1. FeTaO4 (Pnc2): r2SCAN+U electrons per atom (filled shells, Fe 3d) 5.6, band centre from the valence band top (filled shells, Fe 3d) -5.66 eV, electrons per atom (filled shells, Ta 5d) 2.3, band centre from the valence band top (filled shells, Ta 5d) -4.09 eV, electrons per atom (filled shells, O 2p) 5.0, band centre from the valence band top (filled shells, O 2p) -2.73 eV
2. cubic V4Co2N (Fd-3m): DFT (r2SCAN) electrons per atom (filled shells, V 3d) 3.9, band centre from the Fermi level (filled shells, V 3d) -2.27 eV, electrons per atom (filled shells, Co 3d) 7.8, band centre from the Fermi level (filled shells, Co 3d) -2.55 eV, electrons per atom (filled shells, N 2p) 4.1, band centre from the Fermi level (filled shells, N 2p) -6.14 eV
3. monoclinic FrMnF4·2H2O (C2/c): r2SCAN+U electrons per atom (filled shells, F 2p) 5.7, band centre from the valence band top (filled shells, F 2p) -3.38 eV
4. monoclinic Y2Co2Zn (C2/c): DFT (r2SCAN) electrons per atom (filled shells, Y 4d) 2.3, band centre from the Fermi level (filled shells, Y 4d) -1.91 eV, electrons per atom (filled shells, Co 3d) 8.0, band centre from the Fermi level (filled shells, Co 3d) -1.72 eV, electrons per atom (filled shells, Zn 3d) 9.9, band centre from the Fermi level (filled shells, Zn 3d) -7.10 eV
5. orthorhombic MnRhIrPt (Pmmm): DFT (r2SCAN) electrons per atom (filled shells, Pt 5d) 8.9, band centre from the Fermi level (filled shells, Pt 5d) -4.00 eV
6. monoclinic bismuth pyrotitanate (Bi2Ti2O7) (C2/m): DFT (r2SCAN) electrons per atom (filled shells, Bi 6s) 1.7, band centre from the valence band top (filled shells, Bi 6s) -8.10 eV, electrons per atom (filled shells, Bi 6p) 1.3, band centre from the valence band top (filled shells, Bi 6p) -3.94 eV, electrons per atom (filled shells, Ti 3d) 2.0, band centre from the valence band top (filled shells, Ti 3d) -3.18 eV
7. monoclinic Ca3InGa3 (C2/m): DFT (r2SCAN) electrons per atom (filled shells, In 5s) 1.1, band centre from the Fermi level (filled shells, In 5s) -5.98 eV, electrons per atom (filled shells, In 5p) 2.4, band centre from the Fermi level (filled shells, In 5p) -2.87 eV, electrons per atom (filled shells, Ga 4s) 1.3, band centre from the Fermi level (filled shells, Ga 4s) -6.09 eV
8. rhombohedral YPd4CuZn2 (R-3m): DFT (r2SCAN) electrons per atom (filled shells, Zn 3d) 10, band centre from the Fermi level (filled shells, Zn 3d) -7.34 eV
9. ErAu3Al7 (R-3c): DFT (r2SCAN) electrons per atom (filled shells, Er 5d) 2.3, band centre from the Fermi level (filled shells, Er 5d) -2.57 eV, electrons per atom (filled shells, Au 5d) 9.5, band centre from the Fermi level (filled shells, Au 5d) -6.19 eV, electrons per atom (filled shells, Al 3p) 2.3, band centre from the Fermi level (filled shells, Al 3p) -3.89 eV
10. Ni2AuSn4 (R-3m): DFT (r2SCAN) electrons per atom (filled shells, Ni 3d) 8.9, band centre from the Fermi level (filled shells, Ni 3d) -2.16 eV, electrons per atom (filled shells, Au 5d) 9.6, band centre from the Fermi level (filled shells, Au 5d) -5.21 eV, electrons per atom (filled shells, Sn 5s) 1.5, band centre from the Fermi level (filled shells, Sn 5s) -7.62 eV
11. monoclinic Y6PdSe5 (C2/m): DFT (r2SCAN) electrons per atom (filled shells, Y 4d) 2.1, electrons per atom (filled shells, Pd 4d) 9.2, band centre from the Fermi level (filled shells, Pd 4d) -3.61 eV, electrons per atom (filled shells, Se 4p) 4.6, band centre from the Fermi level (filled shells, Se 4p) -4.90 eV
12. tetragonal VMo2 (I4/mmm): DFT (r2SCAN) electrons per atom (filled shells, V 3d) 3.8, band centre from the Fermi level (filled shells, V 3d) -1.83 eV, electrons per atom (filled shells, Mo 4d) 5.3, band centre from the Fermi level (filled shells, Mo 4d) -2.49 eV